InGaZnO$_{4}$ in a low-density amorphous state at 5.24 g/cm³, In atom (bonded to 5 O at 2.06 to 2.45 Å), quenched sample no. 1, free of defects; r2SCAN with semicore states (remark: such values missed their lab check, which had only other elements; a learned potential made the glass; the sign means little, as η is near 1); quadrupole coupling constant C_Q of ¹¹⁵In: -248 MHz
the gas-phase reaction TeCl(NMe2) → TeCl + NMe2; PBE0-D3(BJ); Te-N bond length to the leaving ligand in the reactant: 1.965 Å; sum of Wiberg-Mayer bond orders to the leaving ligand: 1.02; relaxed force constant (1/compliance constant) of the scissile bond: 306 N/m; Bader charge of the leaving ligand in the reactant: -0.37 e; electronic dissociation energy to unrelaxed fragments: 229 kJ/mol
GdAlO$_{3}$ perovskite, fully relaxed Pnma, axes a$_{pc}$ ≤ b$_{pc}$ ≤ c$_{pc}$, single-domain response at 0 K and constant strain; PBEsol (remark: not checked against measurements); effective k value along c over ±1 MV/cm: 17.9; P$_{ind}$ along c (E = 1 MV/cm): 1.49 μC cm⁻²; stored energy density at 1 MV/cm along the c axis: 0.75 J/cm³
α-cristobalite SiO2(101) with 4.9 single silanols per nm², Zr atom (bonded to 4 Br, and to 2 O of the surface) of intact adsorbed ZrBr4, coverage 0.61 per nm²; HSE06 ΔSCF on r2SCAN+rVV10 geometries (remark: its lab check passed, but had no case like this; its calibration, in a metal, may not carry over; less sure for a transition metal in a compound); Zr 3d5/2 core-level binding energy (CLBE, from the surface's pre-adsorption vacuum level, aligned to one measured peak): 188.31 eV
beta-Ga$_{2}$O$_{3}$ (C2/m, no. 12), Cu interstitial, direction-averaged, defect charge +1, carrier-phonon scattering not included; PBEsol (partly with r2SCAN force constants) + T-matrix and Boltzmann transport (remark: the same calculation in r2SCAN missed its lab check on dopants that give free carriers; the defect's scattering is probably a little low); κ$_{L}$ at 300 K with 1 × 10¹⁷ defects/cm³: 17.0 W m⁻¹ K⁻¹; 300 K lattice thermal conductivity at a defect density of 1E18 cm-3: 16.9 W m⁻¹ K⁻¹; phonon contribution to the thermal conductivity at 300 K with 1 × 10¹⁹ defects per cm³: 16.6 W m⁻¹ K⁻¹; 300 K lattice thermal conductivity at a defect density of 1E20 cm-3: 14.2 W m⁻¹ K⁻¹; 300 K lattice thermal conductivity at a defect density of 1E21 cm-3: 8.12 W m⁻¹ K⁻¹
the aqueous oxidation of the Ge-Si bond of Ge(OSiH3)(SiH3)2-SiH3 (a cluster model of SiGe under its native oxide) by peracetic acid, 3 further explicit waters, etchant at 1 mol/L, multistep oxidation; LC-ωPBE-D3(BJ)/SMD//B3LYP-D4 (remark: this method missed its lab check; the change with temperature is unreliable; ωB97M-V's barriers for Ge and SiGe are far above those from measured etch rates); base-10 logarithm of the per-bond Eyring rate in s⁻¹ at 80 °C and an etchant concentration of 1 mol L⁻¹: -3.7
decomposition of surface-bound CH$_{2}$NC to surface-bound CHNC and hydrogen adatom on Co(0001); optB88-vdW//rev-vdW-DF2 (remark: the same calculation in rev-vdW-DF2 missed its lab check); E$_{TS}$ − E$_{IS}$, with the adsorbed reactant as initial state: 0.57 eV
pristine Cu(111), Cl atom (bonded to Al, and to Cu of the surface; one of 2 alike) of intact adsorbed AlCl3, areal coverage of 1.14 per square nanometer; r2SCAN ΔSCF on r2SCAN+rVV10 geometries (remark: its lab check passed, but had no case like this); E$_{B}$(Cl 2p3/2) (E$_{F}$ = 0, calibrated to one experimental line): 198.54 eV
SiO$_{2}$ on polar 4H-SiC surfaces, O atom (bonded to 2 Si at 1.62 to 1.63 Å with an angle of 145°; 3.5 Å from the defect's centre; 3.8 Å into the amorphous SiO2 from the interface at the Si face (0001) of 4H-SiC) at a Si dangling bond (backed by three O) (charge -1; 4.7 Å into the amorphous SiO2 from the interface at the Si face (0001) of 4H-SiC) in a stack; HSE06 ΔSCF (remark: atoms' shifts narrowly missed their lab check; one small model of the interface); change in the same atom's O 1s binding energy on introducing the defect: -0.96 eV
gas-phase dissociative electron attachment e⁻ + GeH2Ph → GeHPh⁻ + H; ωB97M-V//ωB97X-D3(BJ) (remark: not checked against measurements); thermodynamic threshold (T = 0 K): 1.16 eV
F-covered diamond(100) at 19.8 F atoms/nm², starting from the clean (2×1) symmetric-dimer surface, reaction HF(g) → F(surface) + 1/2 H2(g), surface unit cell of 1.01 nm²; r2SCAN+rVV10 (remark: this method missed its lab check on metals; a rebuilt layer, which a real surface needn't reach; r2SCAN+rVV10's magnetism here may be an artefact; this coverage is unstable against its neighbours, or a lower structure was missed); average reaction energy from zero to this coverage: -0.37 eV
self-trapped holes (a peroxide at charge +2) in amorphous In-Ga oxide (In:Ga = 2:1), on atoms within a few Å of an O site at the top of the valence band, originally bonded to In at 2.14 Å, In at 2.19 Å, In at 2.20 Å, In at 2.27 Å; DD-PBE0 (remark: a learned potential made the glass; not checked against measurements, and a related check on crystals missed; a single hole may be bound too weakly; one site in one model); effective two-electron correlation energy (U_eff): -0.78 eV
amorphous ternary oxide containing gallium and zinc in a mole ratio of 1 to 5, Zn atom (neighbours O at 1.82, 1.89 and 1.89 Å; nearest metal Zn at 2.71 Å; 2.44 Å from the defect) at an O vacancy (charge +2; the missing O was bonded to 4 Zn; nearest metals Zn at 2.1 Å, Zn at 2.3 Å, Zn at 2.3 Å, Zn at 2.4 Å and Zn at 2.9 Å); LAK ΔSCF on r2SCAN geometries (remark: not checked against measurements; a learned potential made the glass; without the cell's charged background, about 0.2 eV higher per unit of positive charge); Zn 2p XPS binding energy shift vs. the mean over Zn atoms in the defect-free film: 0.70 eV
Al$_{2}$O$_{3}$, O recoil, corundum phase, site bonded to 4 aluminum atoms, 190-atom box at 0 K, one simulation with 42.8 eV transferred to the atom, knocked about 3° off one of its bonds toward that neighbor, 3° from head-on with a bonded neighbor, 120° from the c direction, initial line of flight missing the aluminum atom 1.9 Å ahead by 0.1 Å; r2SCAN (remark: not checked against measurements); trajectory's peak potential energy above that of the defect-free crystal: 31.62 eV
inward diffusion of P at the Al-terminated Al3Ta(110) surface, 1.4 P atoms/nm², from its most stable site on the surface to that 2.15 to 5 Å deep; BEEF-vdW on rescaled rev-vdW-DF2 geometries (remark: not checked against measurements; the saddle leads to a state with a displaced host atom); effective barrier for the overall process, ZPE not included: 4.84 eV
acetic acid adsorbed on hydroxylated monoclinic HfO2(001), with 7.6 bridging OH per nm², undissociated, 0.95 molecules/nm²; HSE06-D3//r2SCAN+rVV10 (remark: not checked against measurements; at best metastable, as a reacted form is lower in r2SCAN+rVV10); energy of adsorption, negative when adsorption is favorable: -1.29 eV
amorphous In-Ga-Zn oxide (In:Ga:Zn = 5:1:6), O atom (bonded to 1 In, 1 Ga and 2 Zn; 2.83 Å from the defect) at interstitial H (charge -1; as a hydroxyl; nearest metals Zn at 2.4 Å, Zn at 2.5 Å, Zn at 2.5 Å, Ga at 2.7 Å and In at 2.8 Å); r2SCAN (remark: such values missed their lab check; a learned potential made the glass; it may ionize in a larger cell; metals trap two of the electrons, and in HSE06 such forms are almost never as stable as charge +1; includes a lasting rearrangement of the glass); ¹⁷O quadrupolar coupling constant C_Q: -1.73 MHz; asymmetry parameter of the nuclear quadrupole interaction: 0.31
bare Ru(0001), reaction AlMe3 → C3H8Al* + H* (by C-H scission; AlMe3 = trimethylaluminium), 1.01 nm² cell, gas at 10 Pa; transition-state theory on optB88-vdW//r2SCAN+rVV10 (remark: r2SCAN+rVV10 missed its lab check on sticking probabilities; a lower path may exist; other bonds change too; with estimated vibrations); log10 of the net rate per site in s⁻¹ at 150 °C, for this reaction in the absence of competing ones: 4.5; log10 of the net rate per site in s⁻¹ at 250 °C, for this reaction in the absence of competing ones: 4.4; log10 of the net rate per site in s⁻¹ at 350 °C, for this reaction in the absence of competing ones: 4.4; log10 of the net rate per site in s⁻¹ at 450 °C, for this reaction in the absence of competing ones: 4.4
monoclinic HfO2(010) between TiN(001) electrodes with 3.7 more O per nm², Ti atom (bonded to 1 O at 1.92 Å, 4 N at 1.94 to 2.13 Å and 1 F at 2.33 Å; bonded to the added F; in the electrode's outer plane) at F on N's site (in the electrode's outer plane) in a stack; r2SCAN (remark: one small model of the interface); ground-state Bader charge of Ti: 2.00 e
amorphous mixed oxide of indium, gallium and zinc in the atomic proportions 5:1:3, Zn atom (bonded to 4 O; 3.70 Å from the defect) at an O vacancy (charge +2; the missing O was bonded to 4 In; nearest metals In at 2.1 Å, In at 2.4 Å, In at 2.5 Å, In at 2.6 Å and Zn at 3.7 Å); r2SCAN (remark: not checked against measurements; a learned potential made the glass; without the cell's charged background, about 0.2 eV higher per unit of positive charge; with the core hole its sign may differ); initial-state Zn 1s core-level binding energy shift relative to the Zn average in the defect-free film: 0.43 eV; initial-state Zn 1s core-level binding energy shift relative to the same atom in the defect-free structure: 0.02 eV
the gas-phase dissociation AlH2(OiPr) → AlH(OiPr) + H; CCSD(T)//ωB97X-D3(BJ) (remark: not checked against measurements); ΔE$_{diss}$(0 K): 3.60 eV
gas-phase reaction Al(C2H5)2I → AlH(C2H5)I + C2H4; optB88-vdW//PBE0-D3(BJ) (remark: the same calculation in ωB97M-V missed its lab check); 298 K enthalpy of reaction: 115.5 kJ/mol
neutral Zr atom interacting with a neutral Ag atom in vacuum, screened-to-unscreened ratio of the internuclear potential, for the lowest state found; scalar-relativistic r2SCAN (remark: not checked against measurements); V(r)/[Z₁Z₂e²/(4πε₀r)] at a separation of 0.3 Å: 0.123; V(r)/[Z₁Z₂e²/(4πε₀r)] at a separation of 0.35 Å: 0.0981; V(r)/[Z₁Z₂e²/(4πε₀r)] at a separation of 0.4 Å: 0.0783; V(r)/[Z₁Z₂e²/(4πε₀r)] at a separation of 0.45 Å: 0.0621; V(r)/[Z₁Z₂e²/(4πε₀r)] at a separation of 0.5 Å: 0.0503; V(r)/[Z₁Z₂e²/(4πε₀r)] at a separation of 0.6 Å: 0.0345
amorphous mixed oxide of indium, gallium and zinc in the atomic proportions 1:3:6, O atom (neighbours Zn at 1.91 Å (which has 3 O), Zn at 2.00 Å (5 O), Zn at 2.01 Å (3 O), Zn at 2.14 Å (4 O); 2.72 Å from the defect) at an O vacancy holding two H (charge 0; as two H on metals; the missing O was bonded to 1 In, 1 Ga and 2 Zn; nearest metals Ga at 1.8 Å, Zn at 1.8 Å, Zn at 2.5 Å, In at 2.9 Å and Zn at 3.5 Å); r2SCAN ΔSCF (remark: not checked against measurements; a learned potential made the glass; includes a lasting rearrangement of the glass); O 1s XPS binding energy shift vs. the mean over O atoms in the defect-free film: -0.05 eV